Simulation summary

- atomic I adsorbed on Si-terminated C54-TiSi2(111) precovered with 17.6 Ti per nm², cell cross-section 1.36 nm^2: rev-vdW-DF2 (remark: the program warned about an electronic state) net Bader charge on the adsorbate -0.70 e, work function change on adsorption 0.13 eV, highest harmonic wavenumber of the adsorbate 98 cm-1
- amorphous oxide with a metal composition of In:Ga:Zn = 1:1:4, Ga atom (bonded to 4 O; 3.81 Å from the defect) at interstitial H (charge +1; as a hydroxyl; nearest metals Zn at 2.3 Å, Zn at 2.4 Å, Zn at 2.4 Å, Zn at 2.6 Å and Zn at 2.7 Å): r2SCAN (remark: such values missed their lab check; a learned potential made the glass; includes a lasting rearrangement of the glass) quadrupole coupling C_Q of ⁷¹Ga -24.5 MHz, field-gradient asymmetry η 0.68
- extra H atom at an interstitial site near the amorphous HfO2/amorphous Al2O3 interface, host a-HfO2, depth from interface 2: 2.3 Å, bonded neighbors: 1 O at q = +1, 2 Hf at q = -1: HSE06 (remark: one site in one model; the H stays a proton, with its electrons on the stack's own atoms) net spin moment (charge state 0) 1 μB, length of the H atom's shortest bond, to O (charge state 0) 0.970 Å, intrinsic atomic orbital (IAO) charge of the H atom (charge state 0) 0.38 e, largest Hirshfeld spin of one atom, on Hf (charge state 0) 0.61 μB
- AlClI adsorbate on Al-terminated γ-TiAl (110): rev-vdW-DF2 shortest bond from adsorbate Al to surface Ti 2.57 Å, shortest bond from adsorbate Al to surface Al 2.81 Å, shortest bond from adsorbate Cl to surface Al 2.57 Å, shortest bond from adsorbate I to surface Al 3.06 Å, Al-Cl bond length within the adsorbate 2.27 Å, Al-I bond length within the adsorbate 2.63 Å
- amorphous In-Ga-Zn oxide (In:Ga:Zn = 4:2:3), In atom (bonded to 6 O; 3.57 Å from the defect) at an O vacancy holding one H (charge +1; as H on metal; the missing O was bonded to 3 In and 1 Zn; nearest metals In at 2.1 Å, In at 2.3 Å, Zn at 2.4 Å, In at 2.7 Å and Zn at 3.1 Å): r2SCAN (remark: such values missed their lab check, which had only other elements; a learned potential made the glass) quadrupole coupling C_Q of ¹¹⁵In 226 MHz, field-gradient asymmetry η 0.62
- the reaction CHCHCHCHCC* → CHCCHCHCC* + H* on Mo(110): optB88-vdW//rev-vdW-DF2 (remark: the same calculation in rev-vdW-DF2 missed its lab check) activation barrier from the adsorbed reactant 0.28 eV
- H at the Ru(0001)/TiN(001) coincidence interface, one solute atom per 1.01 nm², with TiN strained 3.1% and -0.2% to fit a 16:11 surface-cell match at 4.3° rotation: r2SCAN (remark: this method missed its lab check; an idealized interface, with no sites tried inside the TiN) Rice-Wang change in the work of separation per solute atom (negative if embrittling) (solute on the TiN fracture surface) 0.07 eV, change in the work of separation per area (solute on the TiN fracture surface) 0.01 J/m²
- MgAl2O4 spinel, germanium substituting for aluminum: G₀W₀@r2SCAN + r2SCAN relaxation energies (remark: the host's gap may be too narrow; not converged with the cell's size; not checked against measurements) transition level above valence band (+1/-1) 6.38 eV
- the gas-phase reaction Ru(C2H5)Cp(CO) + Si(NH2)4 → RuH(NHSi(NH2)3)(C2H5)Cp(CO), second reactant: a molecular model of an amino group; surface modeled: silicon nitride: ωB97X-D3(BJ) activation entropy at 298 K and 1 bar (from separated reactants, singlet path) -177.7 J/(mol K), zero-point contribution to the activation enthalpy (from separated reactants, singlet path) -2.0 kJ/mol
- hydroxylated m-ZrO2(-111) surface at a bridging OH coverage of 4.5 nm⁻², band of the O-H stretch of OH bonded to Hf and Zr (one mode per cell) at the reacting site after the step O-H* + HfCl4 → O-HfCl3* + HCl, supercell cross-section 1.3 nm²: r2SCAN+rVV10 (remark: the product may have lower forms) mean length of the stretching bonds 0.962 Å, Cartesian force constant between the bond's two atoms (along the bond) 49.0 eV/Å²
- a-Si3N4 surface bearing 4.3 NH2 groups and 4.3 NH groups per nm², reaction toluidine → C7H8N* + H* (by N-H scission, opening one of the surface's Si-N bonds; toluidine = p-toluidine), simulation cell cross-section 1.16 nm²: r2SCAN+rVV10 (remark: its edge-sharing tetrahedra may be unusually reactive; one patch of a glass that a learned potential made; the slab has a lower form) length of the new H-N bond in the product 1.01 Å, length of the new N-Si bond in the product 1.74 Å
- reaction Ru(Me-amd)2(CO)* → Ru(Me-amd)2* + CO* on Ru(10-11), Me-amd: N,N'-dimethylacetamidinate: rev-vdW-DF2 (remark: this method puts whole depositions too far uphill) reaction energy (each species adsorbed separately) -0.59 eV
- gas-phase ion-pair formation e⁻ + Pd(allyl)(NH2) → Pd(NH2)⁻ + allyl⁺ + e⁻: B2GP-PLYP-D3(BJ)//ωB97X-D3(BJ) (remark: not checked against measurements) thermochemical threshold energy at 0 K 9.64 eV
- Cu3Al (Pmmn), antisite copper on the aluminum sublattice, in the setting with a < b: r2SCAN + dilute-defect thermodynamics (remark: not checked against measurements) effective formation energy at low temperature (stoichiometric crystal) 0.37 eV
- aqueous cleavage of the Si-Si bond of SiH(OH)-SiH2 in the ring SiH(OH)(SiH2)4 (a cluster model of amorphous silicon) by OH⁻, microsolvated by 3 additional H2O, c(etchant) = 1 mol/L, direct path without an adduct: LC-ωPBE-D3(BJ)/SMD//B3LYP-D4 (remark: this method missed its lab check) Gibbs energy of the reactant complex relative to the separated reactants (25 °C) -11.5 kJ/mol, Gibbs energy of the first transition state relative to the separated reactants (Si-O forms, Si-Si breaks and H transfer, 25 °C) 67.2 kJ/mol, Gibbs energy of the intermediate relative to the separated reactants (with the bond broken and a new group on the center, 25 °C) -7.2 kJ/mol, Gibbs energy of the second transition state relative to the separated reactants (H transfer, 25 °C) -0.9 kJ/mol, Gibbs energy of the product complex relative to the separated reactants (25 °C) -96.6 kJ/mol
- single H adatom on clean GaN(10-10): transition-state theory on rev-vdW-DF2 with r2SCAN+rVV10's prefactor (remark: the same calculation in r2SCAN+rVV10 missed its lab check on barriers) rate per path of hopping in the second easiest direction (25 °C) 1.2e-22 s⁻¹, rate per path of hopping in the second easiest direction (100 °C) 1.5e-15 s⁻¹, rate per path of hopping in the second easiest direction (250 °C) 1.9e-07 s⁻¹, rate per path of hopping in the second easiest direction (400 °C) 0.0064 s⁻¹
- Ge–Ge pair (neutral atoms, isolated), lowest unrestricted SCF solution located: scalar-relativistic r2SCAN net number of unpaired spins (0.25 Å apart) 2, net number of unpaired spins (0.3 Å apart) 0.00, net number of unpaired spins (0.35 Å apart) 0.00, net number of unpaired spins (0.4 Å apart) 0.00, net number of unpaired spins (0.45 Å apart) 4, net number of unpaired spins (0.5 Å apart) 2
- Si DB backed by three C atoms near the 4H-SiC(0001)/Al2O3 interface, 0.8 Å into the 4H-SiC from interface 1, the Si face, (0001), of 4H-SiC against Al2O3, total charge +1, reaction: Si-H → bare Si + H in a nearby bond: r2SCAN (remark: one path at one site in one model; the end is hardly a minimum; the same calculation in HSE06 missed its lab check) reverse barrier 0.02 eV
- splitting of Ir(CH2CHCH2)3* into co-products Ir(CH2CHCH2)2* and CH2CHCH2* on the (211) face of iridium: harmonic transition-state theory on r2SCAN+rVV10//rev-vdW-DF2 (remark: the same calculation in rev-vdW-DF2 missed its lab check on barriers) log10 of the forward rate constant in s⁻¹ (200 °C) 10.7, log10 of the forward rate constant in s⁻¹ (300 °C) 11.1, log10 of the forward rate constant in s⁻¹ (400 °C) 11.4, log10 of the backward rate constant in s⁻¹ (300 °C, per site at unit coverages) -3.1, log10 of the reaction probability per collision from the gas (300 °C) 0.0
- α-Bi2Te3, interstitial carbon atom: r2SCAN+rVV10 with HSE06 band edges (remark: a lower state may be missing; this method missed its lab check on levels) zero phonon line (electron capture at charge -1) 0.50 eV, relaxation energy (electron capture at charge -1) 0.16 eV, mean phonon energy (electron capture at charge -1) 25 meV, lower bound on the Huang Rhys factor (electron capture at charge -1) 6.3, classical barrier to nonradiative capture (electron capture at charge -1) 0.19 eV, emission width at 300 K (electron capture at charge -1) 0.22 eV
- isolated neutral Sn–Sb diatomic system, lowest-lying state found, measured from the free-atom dissociation limit: scalar-relativistic ωB97M-V (remark: not checked against measurements) interaction energy (0.8 Å apart) 729.8 eV, interaction energy (0.9 Å apart) 466.9 eV, interaction energy (1 Å apart) 296.2 eV, interaction energy (1.1 Å apart) 188.2 eV, interaction energy (1.2 Å apart) 120.7 eV, interaction energy (1.3 Å apart) 78.34 eV
- F-adsorbed Ge(100) (θ = 3.1 F/nm², clean starting surface: p(2×2), buckled dimers), reaction F(g) → F(surface), 1.28 nm^2 surface supercell: HSE06//r2SCAN+rVV10 (remark: r2SCAN+rVV10 missed its lab check on metals) mean reaction energy (from zero up to this coverage) -4.45 eV
- molybdenum adatom on tungsten (100): r2SCAN+rVV10 (remark: this method missed its lab check on metal adatoms; the program warned about an electronic state; the slab's magnetism may be an artefact) adsorption energy from the free atom (negative if bound) -6.028 eV
- bixbyite In2O3, copper substituting for indium, charge 0, spin 1, on the In site with 6 O at a mean 2.18 Å, about S6 symmetry, nucleus: In with 6 O at 2.14 to 2.23 Å, 6.36 Å from the atom with the most spin, mean of 6 alike: PBEsol on HSE06 geometries net spin on the atom (in its Voronoi cell) 0.000 electrons